DFT results

copper (111) held at 400 °C under a pressure of 10000 Pa | Our DFT code (PBE) | lowest exchange energy with the second layer: 0.00 eV | barrier of O + H: 1.13 eV | log10 of the cleaning time in seconds: -3.57
Pd-terminated Pd/Pt bilayer supported on Au(111) at T = 150 °C | Our DFT code (PBE) | lowest exchange energy with the second layer: -0.07 eV | CO adsorption energy: -2.11 eV | M-CO stretch of atop CO: 482 cm⁻¹ | C-O stretch of atop CO: 2054 cm⁻¹
Pt/Ru(0001) under −1% strain at 65 °C and 10000 Pa | RPBE | lowest exchange energy with the second layer: 0.97 eV | barrier of O + H: 0.72 eV
Cu(111)-supported Cu3Pt with an applied strain of −2% at 150 °C | Our DFT code (PBE) | lowest exchange energy with the second layer: 0.21 eV | CO adsorption energy: -1.28 eV | C-O stretch of atop CO: 2047 cm⁻¹
platinum on the (111) face of palladium (temperature 250 °C, pressure 10000 Pa) | RPBE | lowest exchange energy with the second layer: -0.03 eV | barrier of OH + H: 0.30 eV
Pt3Al/Re/Ru(0001), 200 °C | VASP (RPBE) | lowest exchange energy with the second layer: 1.68 eV | M-CO stretch of atop CO: 451 cm⁻¹ | C-O stretch of atop CO: 2068 cm⁻¹ | desorption temperature: 268 K | CO coverage: 0.005 ML
Os3Pd/Os(0001), 300 °C, 100 Pa | RPBE | lowest exchange energy with the second layer: 1.25 eV | barrier of O + H: 1.78 eV | barrier of OH + H: 1.07 eV
rhodium on the (0001) face of ruthenium (temperature 45 °C, pressure 100 Pa) | Our DFT code (PBE) | lowest exchange energy with the second layer: 0.35 eV | barrier of O + H: 1.18 eV | log10 of the cleaning time in seconds: 4.58
Pt3Au/Ru(0001) at −1% strain, 200 °C | Our DFT code (PBE) | lowest exchange energy with the second layer: 0.89 eV | M-CO stretch of atop CO: 473 cm⁻¹ | C-O stretch of atop CO: 2068 cm⁻¹ | desorption temperature: 343 K | CO coverage: 0.23 ML
platinum on the (111) face of iridium (temperature 190 °C, pressure 10000 Pa) | RPBE | lowest exchange energy with the second layer: 0.62 eV | barrier of O + H: 0.84 eV | barrier of OH + H: 0.28 eV
Pt-terminated Pt/Ni bilayer supported on Ru(0001) at T = 0 °C | Our DFT code (PBE) | lowest exchange energy with the second layer: 0.33 eV | M-CO stretch of atop CO: 472 cm⁻¹ | desorption temperature: 375 K | CO coverage: 0.50 ML
Os3Au/Os(0001) at 225 °C and 1000 Pa | RPBE | lowest exchange energy with the second layer: 2.28 eV | barrier of O + H: 1.73 eV | barrier of OH + H: 1.03 eV
+2% strained Os3Ru/Os(0001) surface at 1 Pa and 400 °C | RPBE | lowest exchange energy with the second layer: 0.16 eV | barrier of O + H: 1.74 eV | barrier of OH + H: 0.95 eV
Pt/Ru/Ir(111) (ε = −1%, T = 50 °C) | VASP (RPBE) | lowest exchange energy with the second layer: 0.58 eV | CO adsorption energy: -0.941 eV | C-O stretch of atop CO: 2076 cm⁻¹
Pt3Pd/Ir(111), 60 °C, 2000 Pa | RPBE | lowest exchange energy with the second layer: 0.65 eV | barrier of O + H: 0.89 eV | barrier of OH + H: 0.34 eV
Ru(0001)-supported Pd3Zn with an applied strain of +1% at 285 °C | RPBE | lowest exchange energy with the second layer: 1.81 eV | CO adsorption energy: -1.19 eV